hexagonal BaCaGa₂Si₂ [P6₃/mmc], neutral vacant Ba site, 36-atom simulation cell, with respect to the elemental phases; PBEsol+D3(BJ) (remark: doubtful: it includes the strain energy of another functional's geometry); energy of formation 3.30 eV
monoclinic CaP₄ [P2₁/c], neutral vacant P site (3-fold site), supercell size: 30 atoms, chemical potential limit: Ca-rich; DFT (PBEsol); energy of formation 1.02 eV
tetragonal Ag₁₄InSn [P4/mmm], neutral vacant Ag site (site 1 of 5), 32-atom simulation cell, with respect to the elemental phases; hybrid DFT (HSE06) (remark: doubtful: it includes the strain energy of another functional's geometry); energy of formation 0.83 eV
trigonal InGa₃Se₂S₂ [P3̄m1], neutral vacant Ga site (next to 1 In and 3 S), 48-atom simulation cell, with respect to the elemental phases; PET-OMat-S (machine-learned potential) (remark: doubtful: it includes the strain energy of another functional's geometry); energy of formation 2.12 eV
monoclinic ScVP₂O₈ [C2/m], neutral native vanadium interstitial, 36-atom simulation cell, with respect to the elemental phases; vdW-DF2 (remark: doubtful: it includes the strain energy of another functional's geometry); energy of formation 1.80 eV
hexagonal RbScTe₂ [P6₃/mmc], neutral vacant Sc site, 32-atom simulation cell, with respect to the elemental phases; MACE-MPA-0 (machine-learned potential); energy of formation 5.18 eV
VMoPt4Si6 [Pm], neutral Si vacancy (site 5 of 6), 24-atom cell, from the pure elements; DFT (r2SCAN); energy of formation 3.06 eV
rhombohedral Rh₃Ga₄ [R3̄m], neutral vacant Rh site (14-fold site), supercell size: 28 atoms, chemical potential limit: Rh-rich; SevenNet-0 (machine-learned potential); energy of formation 1.59 eV
ZrTi2NiSi4 [Pm], neutral Ni vacancy, 32-atom cell, from the pure elements; vdW-DF2 (remark: doubtful: it includes the strain energy of another functional's geometry); energy of formation 0.47 eV
tetragonal Mn₂Pd₉Ag [P4/mmm], neutral vacant Mn site, 48-atom simulation cell, with respect to the elemental phases; DFT (r2SCAN); energy of formation 2.76 eV
orthorhombic Sr₂Pd₄Zn₅ [Fmmm], neutral vacant Zn site (site 2 of 3), 33-atom simulation cell, with respect to the elemental phases; DFT (r2SCAN) (remark: doubtful); energy of formation 1.31 eV
In3GaAl4Sb8 [Pm], neutral Sb-on-In antisite (site 2 of 3), 32-atom cell, from the pure elements; DFT (LDA) (remark: doubtful: it includes the strain energy of another functional's geometry); energy of formation 1.44 eV
NiSn2 [Fm-3m], neutral Ni interstitial, 24-atom cell, Ni-rich; DFT (LDA) (remark: doubtful: it includes the strain energy of another functional's geometry); energy of formation 1.03 eV
ScAgZn2 [Fm-3m], neutral Sc-on-Ag antisite, 32-atom cell, from the pure elements; PET-OMAD-S (machine-learned potential); energy of formation 0.26 eV
tetragonal Ba₈Sb₅Te [I4̄], neutral N at an interstitial site, 28-atom simulation cell, with respect to the elemental phases; DFT (PBEsol); energy of formation 1.07 eV
orthorhombic ordered CdSe₀.₇₅Te₀.₂₅ [Amm2], neutral vacant Cd site (next to 4 Se), 32-atom simulation cell, with respect to the elemental phases; PET-OMat-S (machine-learned potential); energy of formation 2.95 eV